DFT results

TbYSb2 in R-3m by r2SCAN+rVV10 (remark: 4f moments left out) → net magnetic moment μ 0.00 μ_B/atom
AgCuAl₂S₄ in I4̄ by r2SCAN+rVV10 → crystallographic density D_x 3.76 g cm⁻³, signed distance to the hull of all other phases (positive above) 15 meV/atom, cohesion energy 4.31 eV atom⁻¹
W4As3S8 in P-3 by HSE06 → calculated minimum direct band gap 2.01 eV, calculated fundamental gap including spin–orbit effects 1.21 eV
Cd2Be3Se4S in P21 by HSE06 → calculated minimum direct band gap 3.32 eV, calculated fundamental gap including spin–orbit effects 3.21 eV
ZrTiTaW₂C₅ in P3m1 by r2SCAN → calculated bandgap 0.00 eV
PbPtBr₆ in C2/c, Hᵢ by the study of a defect (r2SCAN+rVV10, against HSE06's band edges) → ΔE_form(H_i, q = +1) at the VBM -0.62 eV, E_form (mid-gap Fermi level, growth conditions favoring the defect) 0.64 eV
LiScZr₂N₄ in R3̄m by r2SCAN → G 95 GPa, Young's modulus E 236 GPa
NaGaSiO₄ in P6₃ by r2SCAN → average volume per atom 12.9 Å³/atom